Q: What does r2SCAN give for Ca$_2$Pt$_2$Bi [No. 15]?
A: The mean Bader basin volume V$_{Bader}$ of Ca is 13.9 Å3, the mean Bader basin volume V$_{Bader}$ of Pt is 28.7 Å3 and the mean Bader basin volume V$_{Bader}$ of Bi is 30.7 Å3.

Q: What does r2SCAN give for beryllium diphosphide (BeP$_2$) [No. 92]?
A: The mean Bader basin volume V$_{Bader}$ of Be is 2.4 Å3 and the mean Bader basin volume V$_{Bader}$ of P is 23.4 Å3.

Task: estimate the r2SCAN result for NdNiIn$_4$ [No. 63].
Answer: mean Bader basin volume V$_{Bader}$ of Nd 22.2 Å3, mean Bader basin volume V$_{Bader}$ of Ni 16.4 Å3 and mean Bader basin volume V$_{Bader}$ of In 23.9 Å3

Q: What does r2SCAN+rVV10 give for GaTaCl$_6$ [No. 148]?
A: The mean Bader basin volume V$_{Bader}$ of Ga is 22.8 Å3, the mean Bader basin volume V$_{Bader}$ of Ta is 10.8 Å3 and the mean Bader basin volume V$_{Bader}$ of Cl is 29.6 Å3.

Task: estimate the r2SCAN result for ScSe2 [C2/m].
Answer: mean Bader basin volume V$_{Bader}$ of Sc 11.2 Å3 and mean Bader basin volume V$_{Bader}$ of Se 29.1 Å3

Q: What does r2SCAN+rVV10 give for Cs$_3$Cd$_2$Br$_2$Cl$_5$ [No. 139]?
A: The mean Bader basin volume V$_{Bader}$ of Cs is 37.4 Å3, the mean Bader basin volume V$_{Bader}$ of Cd is 15.7 Å3, the mean Bader basin volume V$_{Bader}$ of Br is 43.1 Å3 and the mean Bader basin volume V$_{Bader}$ of Cl is 29.4 Å3.

Task: estimate the r2SCAN result for FeCo$_6$Al$_5$ [No. 65].
Answer: mean Bader basin volume V$_{Bader}$ of Fe 10.7 Å3, mean Bader basin volume V$_{Bader}$ of Co 16.7 Å3 and mean Bader basin volume V$_{Bader}$ of Al 5.1 Å3

Task: estimate the r2SCAN result for Y$_3$Pd$_4$In$_2$ [No. 12].
Answer: mean Bader basin volume V$_{Bader}$ of Y 16.3 Å3, mean Bader basin volume V$_{Bader}$ of Pd 24.7 Å3 and mean Bader basin volume V$_{Bader}$ of In 23.0 Å3